Computed values

r²SCAN+rVV10 gives a substrate-free HfO₂ film 8 cation layers thick, cut parallel to the (-101) plane of the monoclinic P21/c crystal (in-plane lattice relaxed, with areas as cut, bare) (remark: not checked against measurements) an average net cation charge from Bader analysis in cation layer 1 from the surface, mean of both surfaces of 2.58 e, an average net cation charge from Bader analysis in cation layer 2 from the surface, mean of both surfaces of 2.64 e, an average net cation charge from Bader analysis in cation layer 3 from the surface, mean of both surfaces of 2.65 e and an average net cation charge from Bader analysis in cation layer 4 from the surface, mean of both surfaces of 2.65 e.

r²SCAN on r²SCAN+rVV10 geometries gives an O atom (bonded to C, and to Rh of the surface; accepting an H bond from O) of intact adsorbed acetylacetone (enol) on pristine Rh(111) (coverage 1.01 per nm²) a net Bader charge of the oxygen atom in the ground state of -1.08 e, a final-state Bader charge of O, including the core-hole charge of -0.72 e and an extra electrons in the adsorbate's Bader volumes with the core hole relative to the ground state (overestimate of charge transfer) of 0.73.

r²SCAN on HSE06 geometries predicts that Si at the N position in 2H-AlN (charge +2, spin 3/2, about C3v symmetry, nucleus: Si with 4 Al at 2.39 to 2.42 Å, part of the defect and with the most spin) (remark: the isotropic part lacks core polarization) has a ²⁹Si isotropic hyperfine coupling constant of -64.6 MHz and a ²⁹Si anisotropic HFCC A_aniso (A∥ = A_iso + 2A_aniso) of 1.05 MHz.

transition-state theory on ωB97M(2)//PBE0-D3(BJ) gives the gas-phase reaction Mo(OiPr)4 → MoH(OiPr)3 + Me2CO (remark: not checked against measurements; a ground state's spin is unsure) a log10(k∞/s⁻¹) at 200 °C of -0.1, a log10(k∞/s⁻¹) at 300 °C of 2.2 and a log10(k∞/s⁻¹) at 400 °C of 3.9.

optB88-vdW//PBE0-D3(BJ) predicts that the gas-phase reaction BH2N(C(CH3)(NCH(CH3)2))(CH(CH3)2) → BH2N(C(CH3)(NCH(CH3)2))(CHCH3) + CH3 (remark: not checked against measurements) has a reaction enthalpy at 298 K of 295.4 kJ mol⁻¹.

rev-vdW-DF2//r²SCAN+rVV10 predicts that the reaction HF(g) → F(surface) + 1/2 H2(g) on initially bare Si0.5Ge0.5(100), with buckled dimers (p(2×2)), after adsorbing 4.9 F per nm² (1.23 nm² cell) (remark: r2SCAN+rVV10 missed its lab check on metals; a rebuilt layer, which a real surface needn't reach; one random arrangement of the alloy) has an avg. reaction energy, zero to current coverage of -1.55 eV.

PBE0-D3(BJ)/SMD//B3LYP-D4 with no outer waters predicts that the complexation of aqueous [MoO(O₂)₂(H₂O)₂] by H₂O₂ to form [MoO(H₂O₂)(O₂)₂(H₂O)] with loss of H₂O (ligand, in any protonation state: peroxide) (remark: not checked against measurements, and ωB97M-V/SMD's mean absolute error on binding constants is 8.1 log units) has a decimal logarithm of the equilibrium constant K at 25 °C of -2.5.

r²SCAN+rVV10 predicts that m-phase HfO₂ (P21/c) with a silicon content of 6.25% of all cations (clamped to the polar phase's (111) plane at 0% biaxial strain, in its own lowest orientation, one quasi-random Hf30Si2O64 cell) (remark: not checked against measurements; the monoclinic phase is strongly distorted) has a relative energy with respect to the ferroelectric Pca2_1 film of 7.6 meV per formula unit.

PBEsol gives CaTiO₃ perovskite ((111) film at -2% biaxial strain, space group P21/c) (remark: not checked against measurements) a frequency of the lowest optical mode at Γ in the 20-atom cell without LO-TO splitting of 89 cm-1 and a highest long-wavelength optical phonon frequency (20-atom cell, no longitudinal-transverse splitting) of 818 cm-1.

HSE06 gives Zr-site vacancy in a freestanding monolayer of the 1T polytype of ZrS₂ (remark: such values missed their lab check) a transition level (+2/0) above Ev of 0.47 eV, a transition level (+2/0) below Ec of 1.58 eV, a vacuum-referenced (+2/0) charge transition level of -6.64 eV, a transition level (0/-2) above Ev of 1.64 eV, a transition level (0/-2) below Ec of 0.42 eV and a vacuum-referenced (0/-2) charge transition level of -5.47 eV.

HSE06 on r²SCAN geometries gives a Zn atom (bonded to 4 O; 3.63 Å from the defect) at interstitial H (charge +1; as a hydroxyl; nearest metals Ga at 2.4 Å, In at 2.7 Å, Ga at 2.8 Å, Zn at 2.9 Å and In at 3.5 Å) in amorphous InGaZnO4 of low density (5.53 g/cm³) (remark: such values missed their lab check; a learned potential made the glass) a ⁶⁷Zn quadrupolar coupling constant C_Q of -21.6 MHz.

DD-r²SCAN predicts that an Ir interstitial defect in beta-Si₃N₄ (net spin 1 μB at charge 0 and 0 μB at charge -1) has a configuration coordinate displacement ΔQ for the 0/-1 transition of 5.85 amu^½ Å and a largest atom displacement on changing charge state, 0/-1 of 0.37 Å.